Calculated properties

| crystal | symmetry | case | method | remark | result |
|---|---|---|---|---|---|
| TiTaSn4 | I4/mcm | Zr substituting for Ta, 1 in 4 | r2SCAN meta-GGA | - | density of states within about 0.4 eV of the Fermi level 0.627 states/eV per atom |
| Cd₆STe₅ | P3m1 | Ga-on-Cd substitution (GaCd) (site 4 of 6), sublattice concentration 1/18 | DFT (PBEsol) | doubtful | substitution energy 0.78 eV |
| Si₄C₃Ge | Pmn2₁ | - | HSE06 hybrid DFT | - | theoretical band gap 0.00 eV |
| ZrPdAs | P6₃/mmc | Ti-on-Zr substitution (TiZr) (site 1 of 2), sublattice concentration 1/16 | MS-B86bl | doubtful: it includes the strain energy of another functional's geometry | substitution energy 1.05 eV |
| L12 FePd₃ | - | Bi-on-Fe substitution (BiFe), sublattice concentration 1/8 | MS-PBEl | doubtful: it includes the strain energy of another functional's geometry | substitution energy -0.07 eV |
| Sr₂RuH₆ | Fm3̄m | (110)-oriented surface, 8.0 Å thick film | HSE06 hybrid DFT | - | electron affinity 1.89 eV |
| VMo3B4 | Pm | - | r2SCAN meta-GGA | - | theoretical band gap 0.00 eV |
| YbAu₂Si₂ | - | (100)-oriented film, around 11 Å in thickness | SCAN+rVV10 | - | work function 4.61 eV |
| GeSb₂Se₂Te₂ | Cm | - | GAM | - | theoretical widest gap near the Fermi level 0.213 eV; theoretical gap between filled and empty levels 0.213 eV |
| YC₂ | C2/m | neutral vacancy on the C sublattice (VC) (next to 2 C), 24 atoms/cell | DFT (PBEsol) | - | density of states within about 0.4 eV of the Fermi level 0.184 states/eV per atom |
| RbNaSe | P4/nmm | (100)-oriented surface, 4.8 Å thick film | r2SCAN meta-GGA | - | surface energy 0.30 J/m² |
| Al₂Se₂Te | I4₁md | Bi-on-Se substitution (BiSe), sublattice concentration 1/16 | r2SCAN+D4 | - | net spin moment of the cell 1 μB; largest spin moment on one atom 0.203 μB |
| ordered ZnS₀.₅Se₀.₅ | Cm | neutral vacancy on the Se sublattice (VSe) (site 1 of 4), 32 atoms/cell | r2SCAN meta-GGA | - | mean outward shift of the defect site's first shell of neighbours -0.264 Å; largest shift of a host atom 0.757 Å |
| Hf₂TiNbN₄ | I4̄m2 | neutral vacancy on the Hf sublattice (VHf) (site 2 of 2), pure-element reservoirs, 32-atom supercell | DFT (PBEsol) | doubtful | formation energy 2.80 eV |
| HfRhNi₂ | P4/mmm | Co-on-Rh substitution (CoRh), sublattice concentration 1/8 | DFT (PBEsol) | - | substitution energy 0.83 eV |
| AlIn3NPAs2 | Pmm2 | - | GAM | - | volume 24.0 Å³ per atom |
| hexagonal K₃Bi | P6₃/mmc | (0001)-oriented surface, 21.7 Å thick film | PET-OMAD-S (machine-learned potential) | - | surface energy 0.17 J/m² |
| ScCuOS | R-3m | (11-20) surface, 5.4 Å film | HISS | - | theoretical band gap 2.36 eV |
| Cu₄Zn₄Al | I4/mmm | (100)-oriented surface, 7.8 Å thick film | PBEsol+D3(BJ) | doubtful | density of states within about 0.2 eV of the Fermi level 0.427 states/eV per atom |
| La3ScO | R-3m | N substituting for O, 1 in 7 | HSE06 hybrid DFT | - | substitution energy 3.08 eV |
| In₆GaSb₇ | P1 | neutral Sb-on-In antisite (SbIn) (site 6 of 6), pure-element reservoirs, 28-atom supercell | MACE-MPA-0 (machine-learned potential) | - | formation energy 0.99 eV |
| NbIr | P4/mmm | Re substituting for Ir, 1 in 16 | r2SCAN-L | - | density of states within about 0.4 eV of the Fermi level 0.872 states/eV per atom |
| Pd₇ZnAs₂Te₂ | I4/mmm | - | DFT (PBEsol) | - | density of states within about 0.4 eV of the Fermi level 0.409 states/eV per atom |
| CoRhAs₂ | P2₁/m | - | PBEsol+DMFT | - | largest lasting moment of a d shell in the paramagnet 0.224 μB; largest instantaneous moment of a d shell 1.385 μB; mass enhancement of the quasiparticles 1.315 |
| ScPt₆In | P4/mmm | - | DFT (PBEsol) | - | volume 15.6 Å³ per atom |
| MgNi2P2 | I4/mmm | Co substituting for Ni, 1 in 10 | HSE06 hybrid DFT | - | substitution energy 0.62 eV |
| CuIrS2 | P21/m | Pt substituting for Ir, 1 in 8 | TM | - | theoretical widest gap near the Fermi level 0.398 eV; theoretical gap between filled and empty levels 0.000 eV |
| Hf2Zr3CrN6 | P-3m1 | - | r2SCAN meta-GGA | - | density of states within about 0.4 eV of the Fermi level 0.310 states/eV per atom; spin polarisation near the Fermi level -8.28 %; largest spin moment on one atom 2.229 μB |
| PdSe₆Br₂ | P1̄ | - | r2SCAN+D3(BJ)-ATM | - | theoretical widest gap near the Fermi level 0.968 eV; theoretical gap between filled and empty levels 0.968 eV |
| Be₃HgSe₄ | P4̄3m | - | SCAN | - | hole mass (harmonic mean over directions) 0.367 m_e; energy of mixing from HgSe and BeSe in the F-43m structure 85.10 meV/atom |
| Ti4CuBi2 | I4/mcm | (100) surface, 10.5 Å film | r2SCAN meta-GGA | - | work function 4.20 eV |
| AuIn₆Bi₂ | P2/m | (110)-oriented surface, 7.6 Å thick film | HSE06 hybrid DFT | - | work function 3.94 eV |